| Crystal | Symmetry | Theory | Result |
|---|---|---|---|
| Cs₃TaTe₄ | I4̄3m, #217 | r2SCAN+rVV10 | computed band gap 1.79 eV |
| U₂RhIn₈ | P4/mmm, #123 | DFT-r2SCAN | shear modulus of elasticity 45.6 GPa; Young's modulus of elasticity 114 GPa; transverse contraction ratio 0.25; mass per unit volume 9.49 g/cc; bulk modulus 76.5 GPa; universal anisotropy index A^U 0.00 |
| LiPaTiSe4 | Imma | r2SCAN+rVV10 | density of states at the Fermi energy including spin-orbit interaction 0.40 per eV per atom |
| CsBaFe2Br8 | P1 | r2SCAN+U+rVV10 | mean Bader atomic volume of cesium 40.0 Å3; mean Bader atomic volume of barium 27.4 Å3; mean Bader atomic volume of iron 13.3 Å3; mean Bader atomic volume of bromine 40.6 Å3 |
| CsGdZnO3 | Cmcm | DFT-r2SCAN | mean Bader atomic volume of cesium 34.6 Å3; mean Bader atomic volume of gadolinium 15.0 Å3; mean Bader atomic volume of zinc 10.9 Å3; mean Bader atomic volume of oxygen 17.0 Å3 |
| RbAu₅ | P6/mmm, #191 | DFT-r2SCAN | E_form -0.21 eV per atom |
| Cu₂InGaS₄ | I4̄, #82 | DFT-r2SCAN | average net Bader charge per Cu atom 0.53 e; average net Bader charge per In atom 1.32 e; average net Bader charge per Ga atom 1.29 e; average net Bader charge per S atom -0.92 e |
| Na₃NiSiO₄(CO₃) | P2₁/m, #11 | r2SCAN+U | magnetic moment on the nickel atom 1.05 μ_B |